DFT results

We ran r2SCAN+rVV10 on a free-standing (011) film of 8 cation layers cut from monoclinic (P21/c) ZrO2 (at -3% biaxial strain, bare) (remark: not checked against measurements) and found that its mean cation Bader charge in cation layer 1 (counted from the surface, mean of both faces) is 2.58 e, its mean cation Bader charge in cation layer 2 (counted from the surface, mean of both faces) is 2.63 e, its mean cation Bader charge in cation layer 3 (counted from the surface, mean of both faces) is 2.67 e and its mean cation Bader charge in cation layer 4 (counted from the surface, mean of both faces) is 2.66 e.
When a freestanding (111)-oriented monoclinic Hf0.5Zr0.5O2 (P21/c) thin film with a thickness of 3 cation layers (Hf/Zr/Hf/Zr plane sequence, bare faces) is calculated with r2SCAN+rVV10 (remark: not checked against measurements), the mean cation Bader charge in cation layer 1 (counted from the surface, mean of both faces) is 2.62 e and the mean cation Bader charge in cation layer 2 (counted from the surface, mean of both faces) is 2.66 e.
We ran r2SCAN+rVV10 on a slab model of the orthorhombic Pca21 HfO2 (011) surface (free-standing, 8 cation layers) (polar c axis, 1 O replaced by N on the positive surface and 1 by F on the negative surface per 37 Å² cell) (remark: not checked against measurements) and found that its mean cation Bader charge in cation layer 1 (counted from the polarization's positive face) is 2.52 e, its mean cation Bader charge in cation layer 2 (counted from the polarization's positive face) is 2.61 e, its mean cation Bader charge in cation layer 3 (counted from the polarization's positive face) is 2.64 e, its mean cation Bader charge in cation layer 4 (counted from the polarization's positive face) is 2.65 e, its mean cation Bader charge in cation layer 5 (counted from the polarization's positive face) is 2.66 e and its mean cation Bader charge in cation layer 6 (counted from the polarization's positive face) is 2.66 e.